DFT results

Task: estimate the transition-state theory on HSE06-D3(BJ)//r²SCAN+rVV10 result for the reaction BuNH2 → C4H10N* + H* (by N-H scission; BuNH2 = butylamine) on OH-terminated amorphous HfO$_2$ (6.7 OH nm⁻²) (at a gas pressure of 10 Pa, in a 1.19 nm² simulation cell) (remark: r2SCAN+rVV10 missed its lab check on sticking probabilities; a lower path may exist; one patch of a glass that a learned potential made; the product can fall back, so it assumes a further step that takes 1 s; with estimated vibrations).
Answer: log10 of the site-normalised net rate (s⁻¹) at 150 °C, parallel reactions not considered -12.8, log10 of the site-normalised net rate (s⁻¹) at 250 °C, parallel reactions not considered -10.7, log10 of the site-normalised net rate (s⁻¹) at 350 °C, parallel reactions not considered -11.0 and log10 of the site-normalised net rate (s⁻¹) at 450 °C, parallel reactions not considered -11.4

Q: What does r²SCAN-D4//ωB97X-D3(BJ) give for the gas-phase ion-pair formation e⁻ + ScEtCl2 → ScCl2⁻ + C2H5⁺ + e⁻ (remark: not checked against measurements)?
A: The thermochemical onset at 0 K is 9.66 eV.

Task: estimate the r²SCAN+rVV10 result for an isolated ZrO$_2$(111) slab of 3 cation planes built from the cubic P$\bar{4}$3m phase (unpassivated, symmetry enforced) (remark: not checked against measurements; keeps its phase only while its symmetry is held).
Answer: layer-averaged cation Bader charge (cation layer 1, numbered from the side with the higher vacuum level) 2.68 e, layer-averaged cation Bader charge (cation layer 2, numbered from the side with the higher vacuum level) 2.70 e and layer-averaged cation Bader charge (cation layer 3, numbered from the side with the higher vacuum level) 2.68 e

Task: estimate the r2SCAN result for a substitutional Br impurity at the O site in alpha-Al$_2$O$_3$ (q = +1).
Answer: avg. Bader charge (2 Al sites, 2.2 Å from defect center) 2.48 e, avg. Bader charge (2 Al sites, 2.3 Å from defect center) 2.49 e, avg. Bader charge (6 O sites, 2.7 Å from defect center) -1.67 e, avg. Bader charge (4 O sites, 2.8 Å from defect center) -1.67 e, q$_{Bader}$(O) for one atom 2.9 Å from the defect center -1.67 e and avg. Bader charge (2 O sites, 3.9 Å from defect center) -1.67 e

Q: What does transition-state theory on r²SCAN+rVV10 give for the reaction HfCp(NMe2)3 → C11H22HfN3* + H* (by C-H scission; HfCp(NMe2)3 = (cyclopentadienyl)tris(dimethylamido)hafnium) at a full inhibitor layer of aniline (bound by aniline → C6H6N* + ½ H2; 5.4 per nm²), less one molecule per cell, on clean (111) surface of copper (at a gas pressure of 10 Pa, in a 1.48 nm² simulation cell) (remark: not checked against measurements; a product has no bond to the surface, and might desorb; an unconfirmed saddle; with estimated vibrations)?
A: The common logarithm of the rate coefficient for the reverse process (per second) at 250 °C is -2.6.

Task: estimate the r2SCAN result for interstitial O near the interfaces of the HfO$_2$/SiO$_2$ stack on Si(001) (1.4 Å into the amorphous SiO2 from interface 1, the upper (001) face of Si against SiO2, bonded to 2 Si at charge 0) (remark: one site in one model; shallow levels aren't counted; the defect moves or rebonds away from this site).
Answer: charge state stable for all Fermi levels in the Si band gap 0.00 e

Q: What does PBE0-D3(BJ)/SMD//B3LYP-D4 give for the aqueous reaction of water with Si(NH$_2$)$_3$-NH$_2$ (a model cluster for silicon nitride) that breaks the Si–N bond with the help of H$_2$PO$_4$⁻ (with 3 extra explicit water molecules and 1 M etchant, via an associative route) (remark: this method missed its lab check; ωB97M-V's Si-N barriers are far below those from measured etch rates)?
A: The maximum Gibbs energy rise from the reactants or any on- or off-path minimum to a later transition state at 25 °C is 78.7 kJ/mol and the common logarithm of the transition-state theory (TST) rate per bond per second in 1 molar etchant at 25 °C is -1.0.

Task: estimate the HSE06 ΔSCF on r²SCAN+rVV10 geometries result for a surface Si atom (bonded to H and 2 Si, and to C of the adsorbate; 0.1 Å above the adsorbate-free surface's top heavy atom; one of 2 alike) beside reacted C2H2 (inserted into a surface Si-Si bond) on dimerized Si(100) (2×1) with a monolayer of H, one on each dimer atom (θ = 0.85 nm⁻²) (remark: other products may be lower).
Answer: Si 2p3/2 XPS binding energy referred to the vacuum level of the surface before adsorption and calibrated to a single measured peak 104.36 eV and Si 2p3/2 core-level shift with respect to the substrate line 0.45 eV

Q: What does RPBE//rev-vdW-DF2 give for SiCl$_2$F$_2$(ads) → SiCl$_2$F(ads) + F(ads) on Si-terminated IrSi(011) (axes b < a < c) (remark: not checked against measurements)?
A: The ΔE$_{rxn}$ (species adsorbed separately) is -1.15 eV.

Task: estimate the transition-state theory on ωB97M-V//r²SCAN+rVV10 result for the reaction O-H* + MoO2Br2 → O-MoOBr2(OH)* on amorphous Ta2O5 with 4.7 OH per nm² (1.27 nm² cell, gas at 10 Pa) (remark: r2SCAN+rVV10 missed its lab check on sticking probabilities; a higher saddle may lie on the way; includes a surface proton's move; one patch of a glass that a learned potential made; other bonds change too; the product can fall back, so it assumes a further step that takes 1 s; the slab has a lower form; with estimated vibrations).
Answer: log10 of the site-normalised net rate (s⁻¹) at 150 °C, parallel reactions not considered 0.0, log10 of the site-normalised net rate (s⁻¹) at 250 °C, parallel reactions not considered -1.6, log10 of the site-normalised net rate (s⁻¹) at 350 °C, parallel reactions not considered -3.6 and log10 of the site-normalised net rate (s⁻¹) at 450 °C, parallel reactions not considered -5.0

Q: What does r²SCAN+rVV10 give for pseudomorphic Co on Pt(100) (1 monolayer)?
A: The surface work function is 4.21 eV, the min. distance, first deposited layer to substrate platinum atoms is 2.56 angstrom, the Bader partial charge per atom in the first layer is 0.39 e, the magnitude of the Hirshfeld spin population N↑ − N↓ per atom in the top layer is 2.19 μ_B and the surface d-band center vs. E$_F$, top layer is -1.73 eV.

Task: estimate the PBEsol on r²SCAN geometries result for an Co atom inserted into amorphous CaMgSi$_2$O$_6$ (total charge -1, E$_F$ halfway between the band edges, sample mean over cells with the metal at each cell's lowest-energy site) (remark: not checked against measurements; a learned potential made the glass; an electronic state is unsure; this method may prefer other sites).
Answer: E$_{sol}$ (ref. bulk Co) 4.38 eV and solution energy with a gas-phase Co atom as reference -1.44 eV

Q: What does HSE06 on r²SCAN geometries give for an O atom (bonded to 4 Zn; 3.05 Å from the defect) at an O vacancy holding one H (charge +1; as H on metal; the missing O was bonded to 1 Ga and 2 Zn; nearest metals Zn at 1.9 Å, Ga at 1.9 Å, Zn at 2.3 Å, Zn at 3.5 Å and In at 3.6 Å) in amorphous 1:1:4 indium-gallium-zinc oxide (remark: such values missed their lab check; a learned potential made the glass)?
A: The ¹⁷O quadrupolar coupling constant C_Q is 1.36 MHz.

Task: estimate the transition-state theory on HSE06-D3(BJ)//r²SCAN+rVV10 result for HfI4 adsorbed on a full inhibitor layer of trimethoxy(propyl)silane (bound by Si(nPr)(OMe)3 + H* → SiC5H13O2* + CH4O; 2.8 per nm²), less one molecule per cell, on amorphous SiO2 with 4.1 OH per nm² (1.45 nm² cell, gas at 10 Pa) (remark: not checked against measurements; one patch of a glass that a learned potential made; the slab has a lower form; with estimated vibrations).
Answer: log10 θ$_{eq}$ of the intact molecule at 250 °C, neglecting reactions 0.0

Q: What does ωB97M-V//PBE0-D3(BJ) give for gaseous Te(OH)?
A: The spin multiplicity of the ground state is 2.

Task: estimate the r²SCAN+rVV10 result for the band of the rock of CH3 bonded to N (the highest in wavenumber of 3 such; 3 modes per cell) at the reacting site after the step N-H* + Hf(NMe2)4 → N-Hf(NMe2)3* + HNMe2 on β-Si$_3$N$_4$(0001) with 6.0 NH$_2$/nm² and 6.0 NH/nm² (A$_{cell}$ = 1.5 nm²) (remark: such values missed their lab check in r2SCAN+rVV10; the product may have lower forms).
Answer: intensity-weighted band center in the harmonic approximation 1259 cm^-1

Task: estimate the ωB97M-V/C-PCM//B3LYP-D4 result for the aqueous oxidation of the Ge-Ge bond of GeH2(GeH3)-GeH3 (a cluster model of germanium) by H2O2 with HCl (1 mol dm⁻³ preassociated etchant, 3 further water molecules treated explicitly, oxidation in one elementary step) (remark: this method missed its lab check).
Answer: free energy of the pre-reaction complex with respect to the isolated reactants at 25 °C 50.6 kJ/mol and product-complex free energy at 25 °C, referenced to the free reactants -319.7 kJ/mol

Q: What does r²SCAN+rVV10 give for polar o-HfO$_2$ with 6.25% of the cations replaced by Cd and 3.12% of the O sites left vacant as compensation (σ = 0, Hf$_{30}$Cd$_2$O$_{62}$ SQS (one configuration), lowest path found for P reversal of 32 f.u., no constraint on the path) (remark: not checked against measurements)?
A: The energy barrier for polarization reversal is 30.5 meV per formula unit.

Task: estimate the one-shot HSE06 on r²SCAN+rVV10 orbitals and geometries result for a substrate-free film of 7 cation layers cut parallel to (0001) from a wurtzite-type AlN crystal (P63mc) ((2×2) cell, OH⁻(ads) on the (+) face, H⁺(ads) on the (−) face, 3 of each per 33 Å²) (remark: not checked against measurements).
Answer: specific surface energy (mean of both faces, relative to the crystal and free H2O at 0 K) -0.03 J m-2 and formation energy from bulk wurtzite (P63mc) and free H$_2$O molecules at 0 K -4.5 meV per cation

Task: estimate the LAK on r²SCAN geometries result for an O atom (bonded to 2 Ga and 1 Zn; 3.52 Å from the defect) at an O vacancy holding one H (charge -1; as H on metal; the missing O was bonded to 1 In and 2 Zn; nearest metals Zn at 1.9 Å, In at 2.4 Å, Zn at 2.8 Å, Ga at 3.2 Å and Ga at 3.4 Å) in low-density amorphous InGaZnO$_4$ (5.24 g/cm³) (remark: such values missed their lab check; a learned potential made the glass; metals trap two of the electrons, and in HSE06 such forms are almost never as stable as charge +1).
Answer: ¹⁷O quadrupolar coupling constant C_Q 3.73 MHz

Task: estimate the PBEsol on HSE06 geometries result for a substitutional O impurity at the C site complexed with a F interstitial defect in 4H-SiC (4H polytype, charge 0, spin 1/2, on the quasi-cubic site of C, about Cs symmetry, nucleus: Si with 4 C at 1.89 to 1.90 Å, 3.3 Å from the atom with the most spin).
Answer: local spin population from Voronoi analysis 0.018 electrons

Task: estimate the LDA result for Mg and Hf co-doped wurtzite AlN (8.33% and 8.33% of cation sites, respectively) ((0001)-oriented film at -2% biaxial strain, single Al$_{40}$Mg$_4$Hf$_4$N$_{48}$ special quasirandom structure) (remark: not checked against measurements).
Answer: c-axis longitudinal speed of sound under open-circuit conditions 9.40 km s⁻¹

Q: What does PBE0-D3(BJ)//ωB97X-D3(BJ) give for the gas-phase dissociative electron attachment e⁻ + Rh(PF3)4 → Rh(PF3)3 + PF3⁻ (remark: not checked against measurements)?
A: The thermochemical onset at 0 K is 1.58 eV.

Q: What does r²SCAN+rVV10 give for the reaction AsH3(g) → AsH2* + H* (dissociative adsorption) at the two atoms of one dimer (bare Si and bare Si) on clean Si(001)-(2×1) with a subsurface P atom under the reaction site (lateral cell area of 2.36 nm²) (remark: this method missed its lab check on barriers; a lower path may exist; the adsorbed state is at another site)?
A: The activation barrier relative to the adsorbed state is 0.56 eV.